Q: What does ωB97M-V/C-PCM//B3LYP-D4 give for OH⁻ attack in aqueous solution that breaks the Si–Si bond of SiF₂-Si on a (100)-type edge of a ten-atom silicon cage passivated with hydrogen (1 M etchant, 3 more waters treated explicitly, associative channel) (remark: this method missed its lab check; the change with temperature is unreliable; rough, as its top isn't a saddle)?
A: The per-bond log10 TST rate (rate in s⁻¹) for 1 M etchant at T = 80 °C is 4.8.

Q: What does LC-ωPBE-D3(BJ)/SMD//B3LYP-D4 give for the aqueous cleavage of the Ga-O bond of [Ga(H2O)5-OH2]³⁺ by water (aqua ligand exchange, in pure water, 3 extra water molecules treated explicitly) (remark: this method missed its lab check; the change with temperature is unreliable; continuum solvation is poor at so high a charge; ωB97M-V's barriers on metals are below measured ones)?
A: The log10 of the reaction rate per bond in 1/s from the Eyring equation for pure water at 80 °C is 5.7 and the log10 of the reaction rate per bond in 1/s from the Eyring equation for pure water at 160 °C is 7.0.

Task: estimate the r2SCAN-D4/SMD//B3LYP-D4 result for the aqueous cleavage of the Si-Si bond of Si(OH)-Si under the dimer of a nine-atom cage cut from Si(100) and capped with H (a cluster model of silicon) by water (3 additional explicit water molecules, pure water, direct pathway without an adduct) (remark: this method missed its lab check; the change with temperature is unreliable).
Answer: log10 of the reaction rate per bond in 1/s from the Eyring equation for pure water at 80 °C -1.6 and log10 of the reaction rate per bond in 1/s from the Eyring equation for pure water at 160 °C -0.5

Task: estimate the r2SCAN-D4/SMD//B3LYP-D4 result for the breaking of the Si-O bond in a cluster model of SiO₂, SiF₃-OSi(OH)₃, on reaction with H₂PO₄⁻ in the aqueous phase (1 M etchant, 3 more waters treated explicitly, associative channel) (remark: this method missed its lab check; the change with temperature is unreliable).
Answer: per-bond log10 TST rate (rate in s⁻¹) for 1 M etchant at T = 80 °C 7.4 and per-bond log10 TST rate (rate in s⁻¹) for 1 M etchant at T = 160 °C 8.3

Task: estimate the PBE0-D3(BJ)/SMD//B3LYP-D4 result for the breaking of the Zr-O bond in a cluster model of ZrO₂, Zr(OH)₃-OZr(OH)₃, on reaction with OH⁻ in the aqueous phase (reactants plus 3 explicit H2O, etchant conc. 1 M, hydrolysis route) (remark: this method missed its lab check; the change with temperature is unreliable; the metal has fewer neighbors than in many solids, so may react far more easily than its film; the metal may hold too few waters; ωB97M-V's barriers on metals are below measured ones; forms with a further bridge, which can be much lower, were left out).
Answer: per-bond log10 TST rate (rate in s⁻¹) for 1 M etchant at T = 80 °C 6.7

Q: What does DLPNO-CCSD(T)/CBS//B3LYP-D4 plus ωB97M-V/SMD solvation give for Si(OSiH₃)₂(CH₃)–OSiH₃ + HF (aqueous Si–O cleavage, low-k organosilicate cluster model) (1 M etchant, 3 more waters treated explicitly, associative channel) (remark: this method missed its lab check; the change with temperature is unreliable)?
A: The per-bond log10 TST rate (rate in s⁻¹) for 1 M etchant at T = 80 °C is -1.7.

Task: estimate the ωB97M-V/C-PCM//B3LYP-D4 result for the aqueous cleavage of the Ga-P bond of Ga(OH)2(H2O)-PH2 (a cluster model of GaP) by HF (1 further explicit water, etchant at 1 mol/L, a path on which the metal first binds the new group) (remark: this method missed its lab check; the change with temperature is unreliable; the metal has fewer neighbors than in many solids, so may react far more easily than its film; the metal may hold too few waters; ωB97M-V's barriers on metals are below measured ones).
Answer: per-bond log10 TST rate (rate in s⁻¹) for 1 M etchant at T = 80 °C 2.1

Task: estimate the LC-ωPBE-D3(BJ)/SMD//B3LYP-D4 result for the aqueous cleavage of the Si-O bond of SiH3-OSiH3 (a cluster model of hydrogen silsesquioxane) by water (helped by H3PO4) (3 more waters included explicitly, 1 mol dm⁻³ etchant, proceeds directly with no adduct) (remark: this method missed its lab check; the change with temperature is unreliable).
Answer: per-bond log10 TST rate (rate in s⁻¹) for 1 M etchant at T = 80 °C 0.8 and per-bond log10 TST rate (rate in s⁻¹) for 1 M etchant at T = 160 °C 1.4

Q: What does r2SCAN-D4/SMD//B3LYP-D4 give for the aqueous-phase scission of the Si-O linkage by HF with H₃O⁺ in the Si(CH₃)₃-OH cluster representing a low-κ organosilicate dielectric (direct mechanism with no adduct intermediate, 3 additional explicit waters, preformed etchant complex at 1 mol/L) (remark: this method missed its lab check; the change with temperature is unreliable)?
A: The log10 of the pseudo-first-order Eyring rate constant per bond in s⁻¹ at 80 °C and 1 mol/L preassociated etchant is 2.7.

Q: What does r2SCAN-D4/SMD//B3LYP-D4 give for the aqueous cleavage of the Si-O bond of Si(CH3)3-OSiH3 (a cluster model of a low-k organosilicate) by NH2OH (by its O) (1 M etchant, 3 more waters treated explicitly, associative channel) (remark: this method missed its lab check; the change with temperature is unreliable)?
A: The per-bond log10 TST rate (rate in s⁻¹) for 1 M etchant at T = 80 °C is -4.5.

Task: estimate the ωB97M-V/C-PCM//B3LYP-D4 result for the breaking of the Ge-Sn bond in a cluster model of GeSn, Ge(OH)₃-SnH₃, on reaction with HF₂⁻ in the aqueous phase (1 M etchant, 3 more waters treated explicitly, associative channel) (remark: this method missed its lab check; the change with temperature is unreliable).
Answer: per-bond log10 TST rate (rate in s⁻¹) for 1 M etchant at T = 80 °C -2.5

Task: estimate the r2SCAN-D4/SMD//B3LYP-D4 result for water-induced Si–Si backbond rupture in an aqueous medium at a Si(100) site modeled as Si(OH)₂-Si on an edge of a Si10 cage with H termination (3 additional explicit water molecules, pure water, direct pathway without an adduct) (remark: this method missed its lab check; the change with temperature is unreliable).
Answer: log10 of the reaction rate per bond in 1/s from the Eyring equation for pure water at 80 °C 2.8 and log10 of the reaction rate per bond in 1/s from the Eyring equation for pure water at 160 °C 3.1

Task: estimate the ωB97M-V/C-PCM//B3LYP-D4 result for In–P bond scission in InCl₂(H₂O)-PH₂, a molecular model of InP, via acidic hydrolysis with H₃O⁺ in water (reactants plus 3 explicit H2O, etchant conc. 1 M, hydrolysis route) (remark: this method missed its lab check; the change with temperature is unreliable; the metal has fewer neighbors than in many solids, so may react far more easily than its film; the metal may hold too few waters; ωB97M-V's barriers on metals are below measured ones).
Answer: per-bond log10 TST rate (rate in s⁻¹) for 1 M etchant at T = 80 °C -0.4 and per-bond log10 TST rate (rate in s⁻¹) for 1 M etchant at T = 160 °C 0.0

Task: estimate the r2SCAN-D4/SMD//B3LYP-D4 result for H₃PO₄-mediated Si–O bond scission in the SiO₂ model cluster Si(OSiH₃)(OH)₂-OSiH₃ in water (1 M etchant, 3 more waters treated explicitly, associative channel) (remark: this method missed its lab check; the change with temperature is unreliable).
Answer: per-bond log10 TST rate (rate in s⁻¹) for 1 M etchant at T = 80 °C 2.0 and per-bond log10 TST rate (rate in s⁻¹) for 1 M etchant at T = 160 °C 1.9

Task: estimate the ωB97M-V/C-PCM//B3LYP-D4 result for the aqueous oxidation of the Si-Si bond of SiF-Si across the dimer of a nine-atom cage cut from Si(100) and capped with H (a cluster model of silicon) by peracetic acid (3 additional explicit water molecules, 1 M etchant, stepwise oxidation) (remark: this method missed its lab check; the change with temperature is unreliable).
Answer: per-bond log10 TST rate (rate in s⁻¹) for 1 M etchant at T = 80 °C -1.4

Q: What does PBE0-D3(BJ)/SMD//B3LYP-D4 give for the aqueous oxidation of the Si-Si bond of SiF2-Si on an edge of a ten-atom cage cut from silicon and capped with H, as on a (100) face (a cluster model of silicon) by HO2⁻ (3 further explicit waters, etchant at 1 mol/L, multistep oxidation) (remark: this method missed its lab check; the change with temperature is unreliable; rough, as its top isn't a saddle)?
A: The per-bond log10 TST rate (rate in s⁻¹) for 1 M etchant at T = 80 °C is 6.0.